With DFT-r2SCAN, we obtain for Y8CSe3S4 (R-3m, No. 166) an absorption cross section per unit volume of a small sphere in water from 400 to 700 nm of 34 μm²/μm³ and an absorption cross section per unit volume of a small sphere in water from 700 to 1350 nm of 11 μm²/μm³.
With DFT-r2SCAN, we obtain for LaNi3Ge2 (P63/mmc, No. 194) an absorption cross section per unit volume of a small sphere in water from 400 to 700 nm of 21 μm²/μm³ and an absorption cross section per unit volume of a small sphere in water from 700 to 1350 nm of 7.3 μm²/μm³.
Calculations on CePt4P2 (Pnma, No. 62) with DFT-r2SCAN yield an absorption cross section per unit volume of a small sphere in water from 400 to 700 nm of 15 μm²/μm³ and an absorption cross section per unit volume of a small sphere in water from 700 to 1350 nm of 5.6 μm²/μm³.
Calculations on Ta2Pd9Sn (P4/mmm) with DFT-r2SCAN yield an absorption cross section per unit volume of a small sphere in water from 400 to 700 nm of 9.4 μm²/μm³ and an absorption cross section per unit volume of a small sphere in water from 700 to 1350 nm of 2.7 μm²/μm³.
Calculations on Sr2CuZn6Al (R-3m, No. 166) with DFT-r2SCAN yield an absorption cross section per unit volume of a small sphere in water from 400 to 700 nm of 17 μm²/μm³ and an absorption cross section per unit volume of a small sphere in water from 700 to 1350 nm of 4.6 μm²/μm³.
With DFT-r2SCAN, we obtain for YAu9Zn3 (C2/m, No. 12) an absorption cross section per unit volume of a small sphere in water from 400 to 700 nm of 24 μm²/μm³ and an absorption cross section per unit volume of a small sphere in water from 700 to 1350 nm of 3.0 μm²/μm³.
With DFT-r2SCAN, we obtain for Y8PSe3S4 (R-3m, No. 166) an absorption cross section per unit volume of a small sphere in water from 400 to 700 nm of 43 μm²/μm³ and an absorption cross section per unit volume of a small sphere in water from 700 to 1350 nm of 7.9 μm²/μm³.
Calculations on Y2CO (R-3m) with DFT-r2SCAN yield an absorption cross section per unit volume of a small sphere in water from 400 to 700 nm of 14 μm²/μm³ and an absorption cross section per unit volume of a small sphere in water from 700 to 1350 nm of 5.6 μm²/μm³.
Calculations on BaLaAl4 (F-43m, No. 216) with DFT-r2SCAN yield an absorption cross section per unit volume of a small sphere in water from 400 to 700 nm of 15 μm²/μm³ and an absorption cross section per unit volume of a small sphere in water from 700 to 1350 nm of 4.2 μm²/μm³.
Calculations on Mg4NiIr (P4/mmm, No. 123) with DFT-r2SCAN yield an absorption cross section per unit volume of a small sphere in water from 400 to 700 nm of 16 μm²/μm³ and an absorption cross section per unit volume of a small sphere in water from 700 to 1350 nm of 7.1 μm²/μm³.
With DFT-r2SCAN, we obtain for ScNi4Zn8 (I4/mmm) an absorption cross section per unit volume of a small sphere in water from 400 to 700 nm of 15 μm²/μm³ and an absorption cross section per unit volume of a small sphere in water from 700 to 1350 nm of 5.7 μm²/μm³.
With DFT-r2SCAN, we obtain for LiScTl2 (P4/mmm) an absorption cross section per unit volume of a small sphere in water from 400 to 700 nm of 15 μm²/μm³ and an absorption cross section per unit volume of a small sphere in water from 700 to 1350 nm of 4.8 μm²/μm³.
With DFT-r2SCAN, we obtain for Fe4Si (I4/m, No. 87) an absorption cross section per unit volume of a small sphere in water from 400 to 700 nm of 17 μm²/μm³ and an absorption cross section per unit volume of a small sphere in water from 700 to 1350 nm of 5.6 μm²/μm³.
With DFT-r2SCAN, we obtain for SrIrGeSi2 (I4mm, No. 107) an absorption cross section per unit volume of a small sphere in water from 400 to 700 nm of 18 μm²/μm³ and an absorption cross section per unit volume of a small sphere in water from 700 to 1350 nm of 5.0 μm²/μm³.
Calculations on Mg8Pt2Ge (C2/m, No. 12) with DFT-r2SCAN yield an absorption cross section per unit volume of a small sphere in water from 400 to 700 nm of 16 μm²/μm³ and an absorption cross section per unit volume of a small sphere in water from 700 to 1350 nm of 4.5 μm²/μm³.
Calculations on Mn2Pd6B (Fm-3m) with DFT-r2SCAN yield an absorption cross section per unit volume of a small sphere in water from 400 to 700 nm of 16 μm²/μm³ and an absorption cross section per unit volume of a small sphere in water from 700 to 1350 nm of 4.4 μm²/μm³.